Simulation summary

clean Si(001)-(2×1) under +1.5% biaxial strain, neutral S atom on Si's site, cell cross-section 2.44 nm² parallel to the surface | r2SCAN+rVV10 (remark: the reference's carrier lies at the surface, so it depends on that one's depth) | average bond length between S in the outermost atomic layer and its host neighbors: 2.36 angstrom | mean bond length of S to its host neighbors in the third layer below a dimer row: 2.37 angstrom | d_avg of the S–host bonds with S in atomic layer 6: 2.45 angstrom
H-covered diamond(110), neutral S atom on C's site, 1.07 nm² cell | r2SCAN+rVV10 (remark: a carrier lies partly on the slab's underside; the reference's carrier lies at the surface, so it depends on that one's depth) | average bond length between S in the outermost atomic layer and its host neighbors: 1.86 angstrom